| compound | space group | functional | modulus of rigidity [GPa] | elastic modulus [GPa] | experimental value |
|---|---|---|---|---|---|
| In₂CsSbAs | Pnma | r2SCAN+rVV10 | 19 | 49 | - |
| WVTiMg₂N₅ | P6₃mc | DFT-r2SCAN | 187 | 448 | - |
| Sn₂MgCaSb₄ | R3̄m | r2SCAN+rVV10 | 17 | 46 | - |
| Ga₂₀Au₁₁K | P4/mmm | r2SCAN+rVV10 | 18 | 51 | - |
| Rb2In6As4Se | Fmm2 | r2SCAN+rVV10 | 18 | 47 | - |
| BiPdIr₂Hf₂ScSb₂ | Imm2 | DFT-r2SCAN | 64 | 165 | - |
| Ti4ON4 | I4/m | DFT-r2SCAN | 169 | 414 | - |
| GaNi₈Co₇ | I4/mmm | DFT-r2SCAN | 64 | 174 | - |
| GaNi₁₁Ge₆O₂₄ | P3̄m1 | DFT-r2SCAN | 80 | 212 | - |
| B2 GaCo | - | DFT-r2SCAN | 93 | 239 | - |
| ZnPbP8 | P21/m | DFT-r2SCAN | 33 | 80 | - |
| HfSc₂MgDy₆S₁₄ | P2/m | r2SCAN+rVV10 | 48 | 122 | - |
| MnNiF₆ | R3̄ | r2SCAN+U | 40 | 89 | - |
| Mo₆Ba₄O₁₉ | I23 | DFT-r2SCAN | 48 | 127 | - |
| Ti₂Cu₂O₅ | C2/m | r2SCAN+U | 48 | 125 | - |
| SnK₄Si₇As₁₂ | C2/c | DFT-r2SCAN | 19 | 49 | - |
| CaMg2Bi2 | P-3m1 | DFT-r2SCAN | 26 | 64 | - |
| In₉Er₇O₂₄ | R3̄ | DFT (LDA) | 61 | 163 | - |
| IrB | F4̄3m | r2SCAN+rVV10 | 40 | 114 | - |
| beta-Si₃N₄ | - | DFT-r2SCAN | 131 | 336 | shear modulus = 122 GPa (β), Young's modulus = 290 GPa (hot-pressed engineering ceramic) |
| CaCdS2 | P3m1 | DFT-r2SCAN | 16 | 44 | - |
| ZrCl2 | P63/mmc | r2SCAN+rVV10 | 24 | 60 | - |
| InSiPS | P1 | r2SCAN+rVV10 | 23 | 56 | - |
| V₃SiB₄ | Pmmm | DFT-PBEsol | 133 | 343 | - |